According to r2SCAN, orthorhombic antiperovskite Ca<sub>3</sub>PN has a high-frequency relative permittivity of 6.68, an ε<sub>ion</sub> of 14.9, a refractive index of 2.58, a birefringence Δn of 0.033, a normal-incidence reflectivity from ε<sub>∞</sub> of 0.195 and an α<sub>el</sub> of 16.3 Å³ per formula unit.
According to r2SCAN and HSE06, BaSrCu2O4 (Amm2) has a high-frequency relative permittivity of 4.27, an ε<sub>ion</sub> of 8.99, a refractive index of 2.07, a birefringence Δn of 0.469, a normal-incidence reflectivity from ε<sub>∞</sub> of 0.121 and an α<sub>el</sub> of 15.4 Å³ per formula unit.